Calculated properties

Compound  System  Functional  d_min(O_ads-Co_surf) [Å]
tBuOH adsorbed on bare Co(0001)  non-dissociative adsorption, θ = 1.19 nm⁻²  rev-vdW-DF2  2.15